crystal	space group	system	theory	result
tetragonal PtRhSnO<sub>6</sub>	P4<sub>2</sub>nm	-	DFT-r2SCAN	volume 11.1 Å^3/atom
HfZr2IrAu2Al3	Amm2	193Ir Mössbauer spectrum	DFT-r2SCAN	δ<sub>IS</sub> (Ir, rel. to Ir metal) 1.37 mm/s
monoclinic Sr<sub>2</sub>Ca<sub>3</sub>Bi<sub>4</sub>	P2<sub>1</sub>/c	-	r²SCAN+rVV10	mean Bader basin volume V<sub>Bader</sub> of Sr 22.0 Å^3; mean Bader basin volume V<sub>Bader</sub> of Ca 15.9 Å^3; mean Bader basin volume V<sub>Bader</sub> of Bi 52.6 Å^3
La2YRu	Cmcm	-	DFT-r2SCAN	imaginary part of the interband dielectric function at 3 eV 16; imaginary part of the interband dielectric function at 5 eV 4.5
tetragonal Pt<sub>3</sub>AuZn<sub>2</sub>	P4/mmm	-	DFT-r2SCAN	mean Bader basin volume V<sub>Bader</sub> of Pt 17.7 Å^3; mean Bader basin volume V<sub>Bader</sub> of Au 16.6 Å^3; mean Bader basin volume V<sub>Bader</sub> of Zn 9.9 Å^3
monoclinic RbAg<sub>3</sub>S<sub>2</sub>	C2/m	-	DFT-r2SCAN	K<sub>0</sub> 36 GPa
tetragonal Sc<sub>4</sub>ZrCu	P4/mmm	-	DFT-r2SCAN	K<sub>0</sub> 67 GPa
La4MgTi3O12	P-1	-	r²SCAN+U	mean Bader basin volume V<sub>Bader</sub> of La 17.6 Å^3; mean Bader basin volume V<sub>Bader</sub> of Mg 4.5 Å^3; mean Bader basin volume V<sub>Bader</sub> of Ti 7.4 Å^3; mean Bader basin volume V<sub>Bader</sub> of O 12.7 Å^3
monoclinic ZrAgAu	P2<sub>1</sub>/m	-	DFT-r2SCAN	mean Bader basin volume V<sub>Bader</sub> of Zr 14.5 Å^3; mean Bader basin volume V<sub>Bader</sub> of Ag 18.9 Å^3; mean Bader basin volume V<sub>Bader</sub> of Au 22.8 Å^3
tetragonal Ta<sub>2</sub>Fe<sub>6</sub>B	I4/mmm	-	DFT-r2SCAN	Drude plasma energy ħΩ_p 2.22 eV; v<sub>F</sub>,rms 1.75 ×10⁵ m/s; ρ<sub>0</sub> × λ 19.5 ×10⁻¹⁶ Ω m²; lowest Drude plasma frequency 2.14 eV; maximum plasma frequency 2.26 eV; ρλ along the most favorable axis 19.4 ×10⁻¹⁶ Ω m²
tetragonal Sr<sub>2</sub>Ni<sub>3</sub>RhSn<sub>4</sub>	P-4m2	-	DFT-r2SCAN	hyperbolic bandwidth 0.00 eV; mean imaginary dielectric constant ε₂ due to interband transitions at wavelengths of 800 to 2500 nm 38
Nb2Co3Ga	P63/mmc	-	r²SCAN + spin-orbit coupling	magneto-crystalline anisotropy energy density K<sub>MCA</sub> -1.97 MJ/m³; magnetic anisotropy energy (MAE) -0.34 meV per magnetic atom; spin-only magnetisation 0.91 T
La2Cu3Zn4Ga	P-4m2	-	DFT-r2SCAN	Zn 3d orbital occupancy per atom 9.9; mean energy of the filled zinc 3d states measured from the Fermi level -7.33 eV; Ga 4s orbital occupancy per atom 1.4; mean energy of the filled gallium 4s states measured from the Fermi level -6.33 eV; Ga 4p orbital occupancy per atom 2.9; mean energy of the filled gallium 4p states measured from the Fermi level -2.50 eV
HfZr3Rh2	P4mm	-	DFT-r2SCAN	Hf 5d orbital occupancy per atom 2.9; mean energy of the filled hafnium 5d states measured from the Fermi level -1.99 eV; Zr 4d orbital occupancy per atom 3.0; mean energy of the filled zirconium 4d states measured from the Fermi level -1.86 eV; Rh 4d orbital occupancy per atom 8.3; mean energy of the filled rhodium 4d states measured from the Fermi level -3.07 eV
monoclinic Ca<sub>2</sub>InSbAs	P2<sub>1</sub>/m	-	r²SCAN+rVV10	average Bader charge of Ca 1.40 e; average Bader charge of In 0.01 e; average Bader charge of Sb -1.04 e; average Bader charge of As -1.78 e
tetragonal FeSnOS	P4/nmm	-	DFT-r2SCAN	total magnetic moment per atom 0.00 μ_B/atom